Calculated properties

LAK run on PbAg2GeS4 in Ama2, substitutional Br impurity at the S site (Br_S) (site 3 of 3), dopant: Br, 12.5% finished: net spin magnetization integrated over the cell = 1 Bohr magnetons, maximum site-projected spin moment = 0.284 Bohr magnetons